First-principles data

Compound & Method & Remark & Result \\
\hline
amorphous Ge$_{42}$As$_{24}$Se$_{34}$ & r²SCAN+rVV10 & a learned potential made the glass & density ρ 4.879 g/cm^3; modulus of elasticity 36.4 GPa; mean coordination 3.07; average bond length d$_{avg}$ 2.466 Å; ΔE$_{form}$ -0.0418 eV/atom \\
amorphous 52.2Ta$_2$O$_5$·24.8Al$_2$O$_3$·23GeO$_2$ & r²SCAN & a learned potential made the glass & static dielectric constant 12.3 \\